Compound; Symmetry; Case; Theory; Density of states within about 0.2 eV of the Fermi level [states/eV per atom]
(110)-oriented LaYRuPd surface; No. 216; slab thickness = 4.9 Å; r2SCAN; 0.561